First-principles data

isotropic Eliashberg theory in r2SCAN gives tetragonal Al5Si (space group P4/mmm, #123) (spin-orbit: if heavy) an isotropic Eliashberg T_c of 5.7 K.
isotropic Eliashberg theory in PBEsol predicts that tetragonal NiZnGa (space group P42/mmc, #131) has an isotropic Eliashberg T_c of 0.0 K.
isotropic Eliashberg theory in PBEsol gives tetragonal Ag3SiS4 (space group I-42m, #121) an isotropic Eliashberg T_c of 3.5 K.
Experiment gives LaS (Fm-3m) a superconducting temperature of 0.84 K. isotropic Eliashberg theory in r2SCAN gives rock-salt LaS (space group Fm-3m) an isotropic Eliashberg T_c of 0.3 K.
isotropic Eliashberg theory in r2SCAN gives orthorhombic Ca3Al2Ge2 (space group Immm, #71) an isotropic Eliashberg T_c of 0.0 K.
isotropic Eliashberg theory in PBEsol gives NiPdSi2 (space group P21/m) an isotropic Eliashberg T_c of 0.0 K.
In experiments on Ru (P63/mmc), the superconducting temperature is 0.49 K (zero field). isotropic Eliashberg theory in r2SCAN predicts that Ru has an isotropic Eliashberg T_c of 1.4 K.
isotropic Eliashberg theory in PBEsol predicts that SmPtGe (space group Pnma) has an isotropic Eliashberg T_c of 1.4 K.
isotropic Eliashberg theory in r2SCAN gives NaCl-type LaO an isotropic Eliashberg T_c of 12.5 K.
isotropic Eliashberg theory in r2SCAN gives Sc6Al2C (space group Fm-3m) an isotropic Eliashberg T_c of 0.0 K.
isotropic Eliashberg theory in r2SCAN predicts that monoclinic Sc3AsSe2 (space group C2/c, #15) has an isotropic Eliashberg T_c of 0.1 K.
Eliashberg theory (on r2SCAN's linear response, with PBEsol's spin-orbit correction) gives tetragonal Hf2W3Re2 (space group I4/mmm, #139) (spin-orbit: if heavy) an isotropic Eliashberg T_c of 0.0 K, a superconducting transition temperature from anisotropic Eliashberg theory in r2SCAN, including any correction for spin-orbit coupling of 0.0 K, an electron-phonon coupling constant λ of 0.19, a logarithmic moment ω_log of the Eliashberg spectral function at the r2SCAN level, after any spin-orbit correction of 16.8 meV, a Sommerfeld constant from r2SCAN with any spin-orbit coupling correction included of 7.19 mJ/(mol K²) and a r2SCAN λ⟨ω²⟩ with spin-orbit correction where applied of 65 meV².
isotropic Eliashberg theory in r2SCAN predicts that orthorhombic Sc3As2S (space group Immm, #71) has an isotropic Eliashberg T_c of 0.0 K.
isotropic Eliashberg theory in PBEsol gives orthorhombic Ba3Sn5 (space group Cmcm, #63) an isotropic Eliashberg T_c of 0.5 K.
isotropic Eliashberg theory in r2SCAN predicts that tetragonal LiSc4O5 (space group I4/m, #87) has an isotropic Eliashberg T_c of 1.8 K.
isotropic Eliashberg theory in r2SCAN gives monoclinic La2Ni5B4 (space group C2/m, #12) an isotropic Eliashberg T_c of 0.2 K.